α-cristobalite SiO2(101) surface with 4.9 single silanol groups per nm², band of the O-H stretch of weakly hydrogen-bonded OH bonded to Hf and Si (one mode per cell) at the reacting site after the step Ta-O-H* + HfCl4 → Ta-O-HfCl3* + HCl (earlier: TaCl5 binds at O-H and loses Cl as HCl, then H2O replaces the grafted group's Cl with OH, releasing HCl (four times)), 1.6 nm² per periodic cell | r2SCAN+rVV10 (remark: not checked against measurements; the product may have lower forms) | infrared intensity (per cell, field normal to the surface) 62 km/mol